| compound | theory | elastic stiffness c33 [GPa] | elastic stiffness c44 [GPa] | elastic stiffness c66 [GPa] |
|---|---|---|---|---|
| C15 ZrCr₂ | rev-vdW-DF2 | 252 | 55.3 | 55.3 |